SmCrS3 (samarium chromium sulfide) (Pnma), (100)-oriented surface, top layer S, then Sm, from the bulk band edges
functional: HSE06
remark: 4f levels left out
E_vac − E_CBM: 4.97 eV

NaAuBr4·2H2O (Pnma)
functional: r2SCAN+rVV10
exfoliation energy normalised by in-plane area: 22.7 meV/Å²
exfoliation energy E_exf: 62 meV per atom
single-layer ionisation potential: 6.62 eV
monolayer electron affinity χ: 5.07 eV

AsCo2LaN (Cmcm), neutral V_As, As-rich limit
functional: r2SCAN
formation energy: 3.21 eV

ordered AgIn0.5Al0.5Se2 (I-4), Mg_Al, growth conditions most conducive to defect formation
functional: r2SCAN+rVV10 with HSE06 band edges
formation energy with the Fermi level at midgap: 0.50 eV

Pu-Ga compound PuGa2 (P6/mmm), (10-10)-oriented surface, top layer a half-occupied layer of Pu, then Ga
functional: r2SCAN
surface formation energy: 1.34 J/m^2

double perovskite Ba2O6ScTa (Fm-3m), K_Ba, growth conditions most conducive to defect formation
functional: r2SCAN with HSE06 band edges
remark: further charges may be stable
energy of formation for net charge -1 with the electron chemical potential at the VBM: 1.78 eV

Fe3O3Se2Sr2 (Pbam), neutral V_Sr, Sr-rich limit
functional: r2SCAN
formation energy: 3.93 eV

Gd-Pt-In compound GdPt4In (F-43m), (110)-oriented surface, top layer a half-occupied layer of Pt, then GdPt2In
functional: r2SCAN
surface formation energy: 1.42 J/m^2

Zr0.5Ta0.5C (Fm-3m), random alloy
functional: r2SCAN
E_f: -0.87 eV atom⁻¹

MnIr4 (I4/m), (101) surface, ending in half a plane of Mn over Ir
functional: r2SCAN
surface formation energy: 2.80 J/m^2

N2O3Ti3 (Cm), Al_Ti, crystallographic site 2a located at 0, 0, 0
functional: r2SCAN with HSE06 band edges
remark: further charges may be stable
(0/1-) defect level above the top of the valence band: 0.40 eV
(0/1-) defect level below the bottom of the conduction band: 2.58 eV

SnSb2Te4 (R-3m), Sb vacancy, in the growth that favours it most
functional: r2SCAN+rVV10 with HSE06 band edges
energy of formation for net charge 0 with the electron chemical potential at the VBM: 0.25 eV
energy of formation for net charge -1 with the electron chemical potential at the VBM: 0.25 eV
energy of formation for net charge -2 with the electron chemical potential at the VBM: 0.26 eV
energy of formation for net charge -3 with the electron chemical potential at the VBM: 0.27 eV

cristobalite-like GeSe2 (I-42d), vanadium substitutional on Ge
functional: r2SCAN+rVV10 with HSE06 band edges
N_unpaired (q = +1): 0.00
N_unpaired (q = 0): 1
N_unpaired (q = -1): 2
N_unpaired (q = -2): 1

NaMo6Cl13 (sodium molybdenum chloride) (P-1), (100)-oriented surface, top layer Na, then Cl, from the bulk band edges
functional: r2SCAN+U+rVV10
E_vac − E_CBM: 3.83 eV

Bi2O2Se (I4/mmm), neutral V_O, O-rich limit
functional: r2SCAN
unrelaxed defect formation energy: 3.65 eV
total magnetic moment change ΔM: 0.0 Bohr magnetons

Ga2Te3 (gallium telluride) (Cc), Ga_i, growth conditions most conducive to defect formation
functional: r2SCAN+rVV10 with HSE06 band edges
energy of formation for net charge +3 with the electron chemical potential at the VBM: 0.54 eV
energy of formation for net charge +2 with the electron chemical potential at the VBM: 1.05 eV
energy of formation for net charge +1 with the electron chemical potential at the VBM: 1.16 eV
energy of formation for net charge 0 with the electron chemical potential at the VBM: 2.49 eV
energy of formation for net charge -1 with the electron chemical potential at the VBM: 3.83 eV

ZnMn2Te4 (Fd-3m), (111) surface, ending in half a plane of Mn over Zn
functional: r2SCAN+rVV10
outward relaxation of surface Mn atoms relative to the slab center: -0.40 Å

h-BN (P63/mmc), Be on B's site next to Mg on B's site
functional: HSE06
remark: Be_B–Mg_B(-1) has rearranged away from the named sites
E_bind (isolated defects minus complex) for Be_B^1- + Mg_B^0 ⇌ (Be_B-Mg_B)^1-: 0.74 eV

GeMgTe2 (R-3m), V_Te
functional: HSE06
remark: further charges may be stable
(2+/0) defect level above the top of the valence band: 0.54 eV
(2+/0) defect level below the bottom of the conduction band: 0.09 eV

Ni2O5Zn (C2/m)
functional: r2SCAN
Js: 0.27 T
spin polarization ratio at the Fermi level: 100 %

β-Ga2O3, S_O–V_Ga center
functional: HSE06
remark: S_O–v_Ga can rearrange into a lower defect
(0/1-) defect level above the top of the valence band: 2.94 eV
(0/1-) defect level below the bottom of the conduction band: 1.24 eV
(1-/3-) defect level above the top of the valence band: 3.04 eV
(1-/3-) defect level below the bottom of the conduction band: 1.14 eV

La3O3Sb (C2/m), (100)-oriented surface, top layer O, then La2Sb, from the bulk band edges
functional: r2SCAN
E_vac − E_CBM: 1.67 eV

cubic pyrochlore Ca2O7Ta2, (Ca_Ta + Ta_Ca) defect complex, charge: 0
functional: r2SCAN
formation energy of a close antisite pair: 1.29 eV

Cd4BeS5 (cadmium beryllium sulfide) (I-4), S_Cd
functional: r2SCAN with HSE06 band edges
remark: further charges may be stable
FWHM at 300 K of the luminescence from electron capture by a centre of charge +1: 0.42 eV

Zr9S2 (zirconium sulfide) (I4_1/amd), (110)-oriented surface, top layer 2 Zr, then 2 Zr and 2 Zr
functional: r2SCAN
tensile surface stress τ averaged over in-plane directions: 1.2 N/m

Ag2Al2Se3S (C2), Ce on Ag's site
functional: HSE06
(2+/1+) defect level above the top of the valence band: 1.85 eV
(2+/1+) defect level below the bottom of the conduction band: 0.65 eV
(1+/0) defect level above the top of the valence band: 2.23 eV
(1+/0) defect level below the bottom of the conduction band: 0.27 eV

ordered Si0.5Ge0.5, Sb_i diffusion, ordered zinc-blende, q=-1
functional: RPA+ on HSE06's orbitals
remark: HSE06's own value at that k-point differs by 0.69 eV from that with the cell's usual sampling, so the defect's levels disperse or its state differs; The program warned of gap_may_close
ΔEm for migration in the (1 -1 -1) plane: 0.92 eV

V-Ni-Al compound VNi3Al2 (P4/mmm), interchange of one Al atom and one V atom, charge: 0
functional: r2SCAN
formation energy of a close antisite pair: 0.26 eV

CaCuN (P42/mmc), Si on N's site
functional: r2SCAN with HSE06 band edges
remark: further charges may be stable
N_unpaired (q = 0): 1
N_unpaired (q = -1): 0.00

SrGa12O19 (strontium gallium oxide) (P6_3/mmc), V_O, site multiplicity 6, Wyckoff letter h, frac. coords 0.82 0.64 0.25
functional: r2SCAN with HSE06 band edges
remark: further charges may be stable; By its imaginary polar vibration the perfect crystal would distort at 0 K, and these numbers are for the undistorted form
full width at half maximum of the emission band at 300 K for hole capture at charge +1: 0.63 eV

Sr2MgMoO6 (strontium magnesium molybdenum oxide) (I4/m), (100)-oriented surface, top layer O, then O, from the bulk band edges
functional: HSE06
E_vac − E_CBM: 3.60 eV

Hf3Ge2 (hafnium germanide) (P4/mbm), (110)-oriented surface, top layer a half-occupied layer of Hf2Ge2, then Ge
functional: r2SCAN
work function φ: 4.26 eV